We ran r²SCAN on Ti9NbZn2 [P4/mmm] and found that its unscreened plasma frequency is 1.93 eV, its rms Fermi velocity ⟨v_F²⟩^(1/2) is 1.44 ×10⁵ m/s, its ρλ is 21.0 ×10⁻¹⁶ Ω m², its minimum unscreened plasma frequency is 1.47 eV, its largest intraband plasma frequency is 2.12 eV and its resistivity scaling figure of merit ρλ for the best axis is 17.8 ×10⁻¹⁶ Ω m². We ran r2SCAN+rVV10 on HfV<sub>2</sub>Se<sub>6</sub> [C2/m] and found that its unscreened plasma frequency is 1.69 eV, its rms Fermi velocity ⟨v_F²⟩^(1/2) is 2.99 ×10⁵ m/s, its ρλ is 64.8 ×10⁻¹⁶ Ω m², its minimum unscreened plasma frequency is 0.33 eV, its largest intraband plasma frequency is 2.18 eV and its resistivity scaling figure of merit ρλ for the best axis is 40.0 ×10⁻¹⁶ Ω m². We ran r²SCAN on Sc<sub>4</sub>Mg<sub>5</sub> [I4/mmm] and found that its unscreened plasma frequency is 2.11 eV, its rms Fermi velocity ⟨v_F²⟩^(1/2) is 2.55 ×10⁵ m/s, its ρλ is 31.9 ×10⁻¹⁶ Ω m², its minimum unscreened plasma frequency is 1.87 eV, its largest intraband plasma frequency is 2.53 eV and its resistivity scaling figure of merit ρλ for the best axis is 23.8 ×10⁻¹⁶ Ω m². When Sr<sub>3</sub>Ca<sub>3</sub>Pd<sub>4</sub> [Amm2] is calculated with r²SCAN, the unscreened plasma frequency is 2.16 eV, the rms Fermi velocity ⟨v_F²⟩^(1/2) is 4.48 ×10⁵ m/s, the ρλ is 49.1 ×10⁻¹⁶ Ω m², the minimum unscreened plasma frequency is 1.84 eV, the largest intraband plasma frequency is 2.59 eV and the resistivity scaling figure of merit ρλ for the best axis is 35.0 ×10⁻¹⁶ Ω m². When Sr<sub>4</sub>ZnFe<sub>3</sub>O<sub>12</sub> [Im-3m] is calculated with r2SCAN+U, the unscreened plasma frequency is 2.73 eV, the rms Fermi velocity ⟨v_F²⟩^(1/2) is 3.42 ×10⁵ m/s, the ρλ is 27.4 ×10⁻¹⁶ Ω m² and the transport spin polarization is 58 %. When LiNi<sub>6</sub>Si<sub>6</sub> [P6/mmm] is calculated with r²SCAN, the unscreened plasma frequency is 3.96 eV, the rms Fermi velocity ⟨v_F²⟩^(1/2) is 5.57 ×10⁵ m/s, the ρλ is 18.0 ×10⁻¹⁶ Ω m², the minimum unscreened plasma frequency is 2.47 eV, the largest intraband plasma frequency is 5.91 eV and the resistivity scaling figure of merit ρλ for the best axis is 8.43 ×10⁻¹⁶ Ω m². When Co<sub>3</sub>Pt [Cmmm] is calculated with r²SCAN, the unscreened plasma frequency is 6.36 eV, the rms Fermi velocity ⟨v_F²⟩^(1/2) is 5.19 ×10⁵ m/s, the ρλ is 8.05 ×10⁻¹⁶ Ω m², the minimum unscreened plasma frequency is 5.97 eV, the largest intraband plasma frequency is 6.62 eV and the resistivity scaling figure of merit ρλ for the best axis is 6.81 ×10⁻¹⁶ Ω m². We ran r²SCAN on Sr<sub>4</sub>PdAg [C2/c] and found that its unscreened plasma frequency is 2.56 eV, its rms Fermi velocity ⟨v_F²⟩^(1/2) is 4.08 ×10⁵ m/s, its ρλ is 32.5 ×10⁻¹⁶ Ω m², its minimum unscreened plasma frequency is 2.16 eV, its largest intraband plasma frequency is 3.07 eV and its resistivity scaling figure of merit ρλ for the best axis is 23.9 ×10⁻¹⁶ Ω m². When HfMnFeAl [F-43m] is calculated with r²SCAN, the unscreened plasma frequency is 2.90 eV, the rms Fermi velocity ⟨v_F²⟩^(1/2) is 4.13 ×10⁵ m/s, the ρλ is 26.6 ×10⁻¹⁶ Ω m² and the transport spin polarization is 96 %. We ran r²SCAN on MgIn<sub>2</sub> [Immm] and found that its unscreened plasma frequency is 9.02 eV, its rms Fermi velocity ⟨v_F²⟩^(1/2) is 14.2 ×10⁵ m/s, its ρλ is 8.89 ×10⁻¹⁶ Ω m², its minimum unscreened plasma frequency is 8.44 eV, its largest intraband plasma frequency is 9.32 eV and its resistivity scaling figure of merit ρλ for the best axis is 8.54 ×10⁻¹⁶ Ω m². We ran r²SCAN on NbFe<sub>6</sub>Al<sub>6</sub> [Immm] and found that its unscreened plasma frequency is 2.81 eV, its rms Fermi velocity ⟨v_F²⟩^(1/2) is 2.57 ×10⁵ m/s, its ρλ is 17.8 ×10⁻¹⁶ Ω m², its minimum unscreened plasma frequency is 2.50 eV, its largest intraband plasma frequency is 3.26 eV and its resistivity scaling figure of merit ρλ for the best axis is 13.5 ×10⁻¹⁶ Ω m². We ran r²SCAN on Ti<sub>6</sub>GaP<sub>2</sub> [P-62m] and found that its unscreened plasma frequency is 2.30 eV, its rms Fermi velocity ⟨v_F²⟩^(1/2) is 3.02 ×10⁵ m/s, its ρλ is 28.8 ×10⁻¹⁶ Ω m², its minimum unscreened plasma frequency is 1.75 eV, its largest intraband plasma frequency is 3.12 eV and its resistivity scaling figure of merit ρλ for the best axis is 16.1 ×10⁻¹⁶ Ω m². When Mg<sub>5</sub>Ag [Cm] is calculated with r²SCAN, the unscreened plasma frequency is 6.67 eV, the rms Fermi velocity ⟨v_F²⟩^(1/2) is 11.1 ×10⁵ m/s, the ρλ is 12.7 ×10⁻¹⁶ Ω m², the minimum unscreened plasma frequency is 6.29 eV, the largest intraband plasma frequency is 7.01 eV and the resistivity scaling figure of merit ρλ for the best axis is 12.0 ×10⁻¹⁶ Ω m². When Ta2Nb4C3P3 [C2/c] is calculated with r²SCAN, the unscreened plasma frequency is 4.70 eV, the rms Fermi velocity ⟨v_F²⟩^(1/2) is 6.06 ×10⁵ m/s, the ρλ is 14.1 ×10⁻¹⁶ Ω m², the minimum unscreened plasma frequency is 4.61 eV, the largest intraband plasma frequency is 4.79 eV and the resistivity scaling figure of merit ρλ for the best axis is 14.0 ×10⁻¹⁶ Ω m². When Ca3Ni8Pd [R-3m] is calculated with r²SCAN, the unscreened plasma frequency is 3.16 eV, the rms Fermi velocity ⟨v_F²⟩^(1/2) is 3.06 ×10⁵ m/s, the ρλ is 16.9 ×10⁻¹⁶ Ω m², the minimum unscreened plasma frequency is 2.58 eV, the largest intraband plasma frequency is 3.41 eV and the resistivity scaling figure of merit ρλ for the best axis is 14.3 ×10⁻¹⁶ Ω m². We ran r²SCAN on TaCo<sub>2</sub>Rh [P4/mmm] and found that its unscreened plasma frequency is 4.04 eV, its rms Fermi velocity ⟨v_F²⟩^(1/2) is 3.40 ×10⁵ m/s, its ρλ is 12.4 ×10⁻¹⁶ Ω m², its minimum unscreened plasma frequency is 3.84 eV, its largest intraband plasma frequency is 4.14 eV and its resistivity scaling figure of merit ρλ for the best axis is 11.6 ×10⁻¹⁶ Ω m². We ran r²SCAN on Y<sub>2</sub>Au<sub>3</sub>Ga [Pmm2] and found that its unscreened plasma frequency is 4.19 eV, its rms Fermi velocity ⟨v_F²⟩^(1/2) is 5.52 ×10⁵ m/s, its ρλ is 16.8 ×10⁻¹⁶ Ω m², its minimum unscreened plasma frequency is 3.59 eV, its largest intraband plasma frequency is 4.80 eV and its resistivity scaling figure of merit ρλ for the best axis is 13.1 ×10⁻¹⁶ Ω m². We ran r²SCAN on MnNi<sub>4</sub>Ga<sub>3</sub> [R-3m] and found that its unscreened plasma frequency is 5.20 eV, its rms Fermi velocity ⟨v_F²⟩^(1/2) is 5.34 ×10⁵ m/s, its ρλ is 10.7 ×10⁻¹⁶ Ω m², its minimum unscreened plasma frequency is 3.95 eV, its largest intraband plasma frequency is 5.73 eV and its resistivity scaling figure of merit ρλ for the best axis is 9.18 ×10⁻¹⁶ Ω m². We ran r²SCAN on LaAu<sub>4</sub>As [F-43m] and found that its unscreened plasma frequency is 0.44 eV, its rms Fermi velocity ⟨v_F²⟩^(1/2) is 2.22 ×10⁵ m/s and its ρλ is 587 ×10⁻¹⁶ Ω m². We ran r²SCAN on TiGeSi [Cmcm] and found that its unscreened plasma frequency is 3.03 eV, its rms Fermi velocity ⟨v_F²⟩^(1/2) is 4.74 ×10⁵ m/s, its ρλ is 26.4 ×10⁻¹⁶ Ω m², its minimum unscreened plasma frequency is 2.00 eV, its largest intraband plasma frequency is 3.55 eV and its resistivity scaling figure of merit ρλ for the best axis is 19.8 ×10⁻¹⁶ Ω m². We ran r²SCAN on FePd<sub>8</sub>Au<sub>2</sub> [C2/m] and found that its unscreened plasma frequency is 4.32 eV, its rms Fermi velocity ⟨v_F²⟩^(1/2) is 3.80 ×10⁵ m/s, its ρλ is 14.4 ×10⁻¹⁶ Ω m², its minimum unscreened plasma frequency is 4.04 eV, its largest intraband plasma frequency is 4.79 eV and its resistivity scaling figure of merit ρλ for the best axis is 13.1 ×10⁻¹⁶ Ω m². When BaAg<sub>2</sub>As<sub>2</sub> [I4/mmm] is calculated with r²SCAN, the unscreened plasma frequency is 2.50 eV, the rms Fermi velocity ⟨v_F²⟩^(1/2) is 4.25 ×10⁵ m/s, the ρλ is 38.1 ×10⁻¹⁶ Ω m², the minimum unscreened plasma frequency is 2.30 eV, the largest intraband plasma frequency is 2.84 eV and the resistivity scaling figure of merit ρλ for the best axis is 26.3 ×10⁻¹⁶ Ω m². When ScMgB [R-3m] is calculated with r²SCAN, the unscreened plasma frequency is 4.72 eV, the rms Fermi velocity ⟨v_F²⟩^(1/2) is 4.65 ×10⁵ m/s, the ρλ is 11.3 ×10⁻¹⁶ Ω m², the minimum unscreened plasma frequency is 2.80 eV, the largest intraband plasma frequency is 5.44 eV and the resistivity scaling figure of merit ρλ for the best axis is 8.76 ×10⁻¹⁶ Ω m². When CuAu<sub>6</sub>Sn [P4/mmm] is calculated with r²SCAN, the unscreened plasma frequency is 6.92 eV, the rms Fermi velocity ⟨v_F²⟩^(1/2) is 9.81 ×10⁵ m/s, the ρλ is 10.3 ×10⁻¹⁶ Ω m², the minimum unscreened plasma frequency is 6.92 eV, the largest intraband plasma frequency is 6.93 eV and the resistivity scaling figure of merit ρλ for the best axis is 10.1 ×10⁻¹⁶ Ω m².